{"formula": "rearranged form of bare β-Si3N4(0001)", "case": "one impact of a neutral 5 eV O atom, incident along the normal, aimed at a point 0.1 Å from the highest Si atom, on a line that passes 0.10 Å from Si 0.6 Å below the top and 1.66 Å from N at the top, slab at 0 K, depths below the host's highest atom, negative above it", "xc": "r2SCAN molecular dynamics", "remark": "the total energy wasn't well conserved; one trajectory, not a mean", "E_kin,proj(t = 1.1 fs) [eV]": 5.11, "E_kin,proj(t = 9.1 fs) [eV]": 5.27, "E_kin,proj(t = 16.9 fs) [eV]": 5.72, "E_kin,proj(t = 24.5 fs) [eV]": 4.68, "E_kin,proj(t = 28.3 fs) [eV]": 0.48, "E_kin,proj(t = 40.3 fs) [eV]": 1.62}
{"formula": "clean Si(100)-p(2×2) with buckled dimers", "case": "one impact of a neutral 50 eV Ne atom, incident along the normal, aimed at a point 0.1 Å from the highest Si atom, on a line that passes 0.10 Å from Si at the top and 1.82 Å from Si 1.4 Å below the top, slab at 0 K, depths below the host's highest atom, negative above it", "xc": "r2SCAN molecular dynamics", "remark": "the pseudopotentials make the closest collision's repulsion too low; one trajectory, not a mean", "E_kin,proj(t = 31.1 fs) [eV]": 2.04, "E_kin,proj(t = 45.6 fs) [eV]": 2.16}